{"compound": "tetragonal Zr3Pd2", "space_group": "P4/mbm", "method": "r²SCAN", "unscreened plasma energy of free electrons [eV]": 2.61, "least unscreened plasma energy over polarisations [eV]": 2.28, "lowest plasmon [eV]": 11.52, "plasmonic quality −ε1/ε2 at 633 nm": 0.33, "sunlight absorbed by an opaque piece [%]": 38, "daylight through a 10 nm film [%]": 26}